Simulation summary

At the r2SCAN+rVV10 with HSE06 band edges level, Eu on Ca's site in Ba2CaTe3 (P-3m1) shows a unpaired electrons (charge +1) of 6 and a unpaired electrons (charge 0) of 7.
At the r2SCAN+rVV10 with HSE06 band edges level, magnesium at the aluminum position in AlICl6 (P21) shows a unpaired electrons (charge +1) of 0.00, a unpaired electrons (charge 0) of 1 and a unpaired electrons (charge -1) of 0.00.
According to r2SCAN with HSE06 band edges, N on O's site in Sc2(SeO3)3 (P63/m) (site 6h at 0.13 0.51 0.25) has a unpaired electrons (charge +1) of 0.00, a unpaired electrons (charge 0) of 1 and a unpaired electrons (charge -1) of 0.00.
According to r2SCAN+rVV10 with HSE06 band edges, antisite tellurium on the zinc sublattice in CdZnTe2 (P3m1) (remark: further charges may be stable) has a unpaired electrons (charge +1) of 1, a unpaired electrons (charge 0) of 0.00 and a unpaired electrons (charge -2) of 0.00.